[PBEsol] OH-terminated α-cristobalite SiO2(101) with 4.9 single Si-OH groups per nm², band of the O-H stretch of weakly hydrogen-bonded OH bonded to Si (the higher in wavenumber of 2 such; 2 modes per cell) at the reacting site before the step O-H* + Si(nPr)Cl3 → O-Si(nPr)Cl2* + HCl, cell covering 1.6 square nanometres (remark: not checked against measurements): surface-normal component of the infrared intensity per cell = 3.4 km/mol